According to DFT (PBE), Al₆AsP₂Sb₃ in Cm (+1.6% uniaxial strain parallel to [001]) has a longest P bond length in the first coordination shell of 2.483 angstrom and a mean strain normal to the load axis of -0.398 %.